Computed values

Formula	Symmetry	Case	Method	Remark	Mean atomic volume [Å³/atom]
InAu2Bi	Pm	at 2 GPa	MACE-MPA-0 (machine-learned potential)	doubtful: it relaxed to a cell whose proportions differ from the given one's by over 8%	22.9
ordered SnS₀.₄Se₀.₂Te₀.₄	No. 12	-	r²SCAN	-	28.1
ordered Ga₀.₂₅Al₀.₇₅P₀.₇₅Sb₀.₂₅	No. 25	-	PET-MAD-S 1.6 (machine-learned potential)	-	22.5
LaCu₂Zn₃	No. 191	-	r²SCAN	-	16.8